Calculated properties

D022 TiAl3 in I4/mmm was studied in HISS, where its density of states within about 0.4 eV of the Fermi level equals 0.326 states/eV per atom and its highest zone-centre vibration of the computed cell equals 372.6 cm⁻¹.
Within LDA (VWN), SrNiAgGa intermetallic in R3m (on the lattice of SrNiCuGa) is found to have a density of states within about 0.2 eV of the Fermi level of 0.528 states/eV per atom and a mean Fermi velocity of 5.898 10⁵ m/s.